Simulation summary

With r2SCAN, we obtain for the (31-1) surface of Mg3MoN4 in C2/m a VBM depth below vacuum of 4.41 eV. With r2SCAN, we obtain for a (1 0 -1)-oriented surface of monoclinic Ga2O3 in C2/m a VBM depth below vacuum of 6.42 eV. With r²SCAN+rVV10, we obtain for a (10-11)-oriented surface of trigonal HgAsO3 in P-31m a VBM depth below vacuum of 7.36 eV. Calculations on a (1 1 -1)-oriented surface of monoclinic MnSnO4 in P2_1/c with r²SCAN+U yield a VBM depth below vacuum of 7.26 eV. With r²SCAN+rVV10, we obtain for a (0001)-oriented surface of 2H-WTe2 in P6_3/mmc a VBM depth below vacuum of 4.84 eV. Calculations on a (1 0 1)-oriented surface of monoclinic Rb3LaF6 in P2_1/c with r2SCAN yield a VBM depth below vacuum of 6.68 eV. Calculations on a (1 0 1)-oriented surface of tetragonal CrSCl in I4_1/a with r²SCAN+rVV10 yield a VBM depth below vacuum of 6.46 eV. Calculations on a (10-14)-oriented surface of rhombohedral TlSbS2 in R-3m with r²SCAN+rVV10 yield a VBM depth below vacuum of 4.36 eV. Calculations on a (10-12)-oriented surface of trigonal GeTc2O6 in P-31m with r2SCAN yield a VBM depth below vacuum of 6.41 eV. Calculations on the (001) surface of Ba2LaTc2O6N in I4/mmm with r2SCAN yield a VBM depth below vacuum of 1.56 eV. Calculations on a (1 0 0)-oriented surface of orthorhombic Cs2AgBi in Cmcm with r²SCAN+rVV10 yield a VBM depth below vacuum of 1.83 eV. Calculations on a (1 0 1)-oriented surface of orthorhombic NbPO5 in C222_1 with r2SCAN yield a VBM depth below vacuum of 8.68 eV. Calculations on the (110) surface of LiH in F-43m with r²SCAN+rVV10 yield a VBM depth below vacuum of 5.60 eV. Calculations on a (0 1 0)-oriented surface of sinhalite (MgAlBO4) with r²SCAN+rVV10 yield a VBM depth below vacuum of 5.11 eV. Calculations on a (0001)-oriented surface of rhombohedral Ba4SnIr2O12 in R-3m with r2SCAN yield a VBM depth below vacuum of 4.27 eV. Calculations on the (210) surface of CO in Pnma with r²SCAN+rVV10 yield a VBM depth below vacuum of 9.09 eV. With r2SCAN, we obtain for a (1 1 0)-oriented surface of tetragonal Sr2TiVN4 in P4mm a VBM depth below vacuum of 3.39 eV. Calculations on a (1 1 0)-oriented surface of cubic CsBaBi in F-43m with r²SCAN+rVV10 yield a VBM depth below vacuum of 2.77 eV. With r2SCAN, we obtain for a (1 1 1)-oriented surface of monoclinic CaB3O4(OH)3 in P2_1/c a VBM depth below vacuum of 6.82 eV. With r2SCAN, we obtain for a (0 0 1)-oriented surface of tetragonal RbCuMnSe2 in I-4m2 a VBM depth below vacuum of 1.71 eV. Calculations on a (0 1 0)-oriented surface of monoclinic SiPN3 in Cc with r2SCAN yield a VBM depth below vacuum of 6.74 eV. With r2SCAN, we obtain for the (111) surface of Cs2SnGeCl6 in Fm-3m a VBM depth below vacuum of 4.64 eV. With r2SCAN, we obtain for a (1 1 0)-oriented surface of cubic CdPo in F-43m a VBM depth below vacuum of 5.05 eV. With r2SCAN, we obtain for a (1 0 2)-oriented surface of tetragonal Na2CdZnBr4 in I-42m a VBM depth below vacuum of 5.80 eV. Calculations on a (0 1 0)-oriented surface of monoclinic As2Se3 with r²SCAN+D4 yield a VBM depth below vacuum of 5.53 eV. With r2SCAN, we obtain for a (1 0 0)-oriented surface of orthorhombic ZnGe2(NH3)2(CH3)2S4 in I2_12_12_1 a VBM depth below vacuum of 5.49 eV. With r2SCAN, we obtain for a (1 0 0)-oriented surface of cubic Li3NbTe4 in P-43m a VBM depth below vacuum of 4.59 eV. With r2SCAN, we obtain for the (100) surface of AgGaS2 in P2/m a VBM depth below vacuum of 5.37 eV. With r²SCAN+rVV10, we obtain for a (0 0 1)-oriented surface of tetragonal Na2CdOF2 in I4/mmm a VBM depth below vacuum of 3.68 eV. Calculations on a (1 0 0)-oriented surface of cubic Ni2GeO4 in Fd-3m with r²SCAN+U yield a VBM depth below vacuum of 6.97 eV. With r²SCAN+rVV10, we obtain for a (1 1 0)-oriented surface of tetragonal BaGeBi2 in I-42d a VBM depth below vacuum of 3.66 eV. With r2SCAN, we obtain for the (010) surface of RbAg(NO3)F in Pnn2 a VBM depth below vacuum of 5.24 eV.